r2SCAN ΔSCF predicts that Rh on Si's site in zinc-blende SiGe (F-43m) (an ordered alloy, charge +1, atom: Rh with 4 Ge at 2.39 Å, part of the defect) (remark: such values missed their lab check, which had only other elements; the reference defect: metastable, as the same atoms form a lower defect; one k-point can split like atoms by about 0.3 eV) has a Rh 3d initial-state CLS vs. Rh_Si (q = -1) of 1.06 eV.